Calculated properties

Q: What does PET-OMat-S+D3(BJ) (machine-learned potential) give for Ga₄H₄S₃Te [P1, no. 1] (remark: doubtful: the cell and its end members may not have kept one structure)?
A: The mixing energy relative to GaSH and GaTeH in the P1 structure is 20.87 meV/atom.